{"formula": "zinc-blende CdTe", "sg": "F-43m", "case": "interstitial H, charge -1, C2v symmetry", "xc": "HSE06 at r²SCAN's lattice", "mean H–Cd distance over 2 neighbors of the defect H atom in a 64-site cell with one k-point [Å]": 1.959}